Compound; Case; Functional; Strain energy [meV per atom]; Direction-averaged in-plane stress σ_ip (positive for tension) [GPa]
copper; under biaxial strain of -3% in the (110) plane; GFN1-xTB (tight binding); 4.528; -2.322